Relaxed structures from a DFT study of the reaction SiH2I2* → SiHI2* + H* on Si-terminated MnP-type RhSi(011) (axes b < a < c) precovered with 4.4 PF3 per nm²

They can include metastable forms and reference structures, such as a clean host or a free molecule. Learned potentials proposed many of the starting structures, and made any amorphous part.

A slab (F21P7Rh48Si48), relaxed in rev-vdW-DF2 with the first 48 atoms held:
124
Lattice="13.2151 0 0 -5.5688 11.9845 0 0 0 27.5" pbc="T T F"
Si 12.645 1.027 6
Si 5.431 1.414 6
Si 7.949 4.023 6
Si 0.735 4.41 6
Si 3.253 7.019 6
Si 9.255 7.406 6
Si -1.443 10.016 6
Si 4.559 10.403 6
Rh 10.353 0.718 6.726
Rh 1.421 2.201 6.726
Rh 5.657 3.714 6.726
Rh 9.94 5.197 6.726
Rh 0.961 6.71 6.726
Rh 5.244 8.194 6.726
Rh -3.735 9.707 6.726
Rh 0.548 11.19 6.726
Rh 3.475 0.243 6.992
Rh 7.711 1.756 6.992
Rh -1.221 3.239 6.992
Rh 3.015 4.752 6.992
Rh 7.298 6.235 6.992
Rh -1.681 7.748 6.992
Rh 2.602 9.231 6.992
Rh 6.838 10.744 6.992
Si 3.701 2.543 7.718
Si 9.702 2.93 7.718
Si -0.995 5.539 7.718
Si 5.006 5.926 7.718
Si 7.524 8.535 7.718
Si 0.31 8.922 7.718
Si 2.828 11.531 7.718
Si -4.386 11.918 7.718
Si 0.161 2.173 8.795
Si 6.162 2.559 8.795
Si 8.68 5.169 8.795
Si 1.466 5.556 8.795
Si 3.984 8.165 8.795
Si -3.23 8.552 8.795
Si -0.712 11.161 8.795
Si 5.289 11.548 8.795
Rh 6.848 0.35 9.521
Rh 11.084 1.863 9.521
Rh 2.152 3.346 9.521
Rh 6.388 4.859 9.521
Rh -2.544 6.343 9.521
Rh 1.692 7.856 9.521
Rh 5.975 9.339 9.521
Rh -3.004 10.852 9.521
Rh 4.216 1.403 9.741
Rh 8.453 2.912 9.727
Rh -0.485 4.399 9.723
Rh 3.76 5.91 9.724
Rh 8.04 7.396 9.734
Rh -0.948 8.91 9.733
Rh 3.339 10.39 9.726
Rh 7.581 11.898 9.73
Si 9.153 0.678 10.505
Si 1.897 1.091 10.517
Si 4.473 3.677 10.491
Si 10.405 4.104 10.52
Si -0.269 6.7 10.461
Si 5.716 7.093 10.524
Si 8.29 9.67 10.521
Si 1.013 10.092 10.525
Si 5.592 0.44 11.631
Si 11.724 0.768 11.61
Si 0.902 3.436 11.599
Si 7.045 3.772 11.62
Si 9.433 6.452 11.642
Si 2.357 6.778 11.608
Si 4.713 9.447 11.617
Si -2.376 9.781 11.65
Rh 7.731 1.567 12.216
Rh -1.39 3.171 12.22
Rh 3.04 4.555 12.179
Rh 7.129 6.181 12.23
Rh 2.438 9.175 12.212
Rh 6.847 10.558 12.226
Rh 3.296 0.18 12.254
Rh -1.682 7.585 12.263
Rh 0.332 5.613 12.466
Rh 0.665 1.185 12.823
Rh 5.031 2.584 12.798
Rh 9.208 4.164 12.82
Rh 8.838 8.598 12.821
Rh -0.188 10.142 12.848
Rh 4.168 11.586 12.83
Si 5.265 4.929 12.945
Rh 4.468 7.124 12.877
Si 9.953 1.944 12.959
Si 2.699 2.372 12.983
Si -1.937 5.345 13.017
Si 0.578 7.9 12.98
Si 6.492 8.34 13.002
Si -4.161 10.954 13.036
Si 1.843 11.337 13.014
P 0.084 1.652 14.916
P 5.163 2.169 14.978
P 8.794 4.097 15.013
P 3.706 6.857 14.967
P 8.959 8.19 15.006
P -0.585 10.056 15.039
P 4.487 11.077 14.97
F 11.819 1.679 15.495
F 0.525 3.072 15.457
F 3.398 5.391 15.493
F 2.361 7.504 15.5
F 6.059 1.043 15.635
F 3.784 9.82 15.618
F 5.928 10.83 15.584
F 8.293 2.761 15.699
F 7.808 5.09 15.744
F 9.858 7.072 15.67
F -1.078 8.714 15.723
F 3.823 1.856 15.772
F 7.622 7.884 15.804
F -1.561 11.044 15.788
F 5.619 3.372 15.896
F 10.054 4.313 15.945
F -3.799 9.404 15.911
F 9.553 0.151 16.026
F 0.686 10.266 15.959
F 0.728 0.785 16.07
F 4.656 7.283 16.149
